Simulation summary

Q: What does rev-vdW-DF2 give for the reaction Al(N(CH3)2)3* → Al(N(CH3)2)2* + N(CH3)2* on Al-terminated θ-CuAl2(001) precovered with 2.2 hfac per nm² (1.83 nm² cell, hfac: hexafluoroacetylacetonate) (remark: the layer has a lower arrangement that the search missed; the surface itself rearranges; the layer rearranges into a higher form than its reference, and a lower one may exist; the search may have missed a lower arrangement of the layer)?
A: The Al-N separation at the saddle point for the dissociating bond is 3.02 Å, the magnitude of the TS imaginary frequency with the slab atoms held fixed is 45 cm-1, the q$_{ads}$(TS), net Bader charge is 0.09 e and the ZPE correction to the forward barrier is 0.00 eV.

Task: estimate the rev-vdW-DF2 result for the reaction AlH3(N(CH3)3)* → AlH3* + N(CH3)3* on Mo(110) precovered with 2.3 (Cp) per nm² (1.75 nm² cell).
Answer: Al-N separation at the saddle point for the dissociating bond 3.08 Å, magnitude of the TS imaginary frequency with the slab atoms held fixed 36 cm-1, q$_{ads}$(TS), net Bader charge -0.27 e and ZPE correction to the forward barrier -0.08 eV